First-principles data

LaAuS2 [Pc]
functional: HSE06
computed Eg: 2.6 eV

CoPTe [Pmn21]
functional: HSE06
computed Eg: 0.1 eV